First-principles data

Within r2SCAN, orthorhombic Sc$_2$Ti$_3$N$_4$ in Immm, orthorhombic is found to have a total magnetic moment per atom of 0.00 μB/atom. Within HSE06, orthorhombic ordered Sn$_{0.25}$Ge$_{0.25}$Si$_{0.5}$ in I2$_1$2$_1$2$_1$, orthorhombic is found to have a HSE06 lattice thermal conductivity in the a direction at 300 K from the phonon BTE of 28.79 W/m·K, a b-axis lattice thermal conductivity at 300 K (HSE06, phonon BTE) of 29.42 W/m·K, a component of the lattice thermal conductivity tensor along c at 300 K (DFT-HSE06, BTE) of 25.00 W/m·K, a Λ$_{50}$ at 300 K (phonon BTE, HSE06) of 605.6 nm, a mean lattice contribution to the thermal conductivity at 300 K with all elements monoisotopic (Boltzmann equation, HSE06) of 30.82 W/m·K and a 4-phonon scattering normalised by total scattering for heat-transporting modes at 300 K (phonon Boltzmann equation, HSE06 hybrid DFT) of 6.3 %. Within r2SCAN, NaCa2Lu2AsS4 in C2/m is found to have an E$_f$ of -2.11 eV per atom. orthorhombic Ta$_2$NbRu$_3$(001) in Pmma, orthorhombic was studied in r2SCAN, where its E$_{vac}$ − E$_F$ equals 4.44 eV.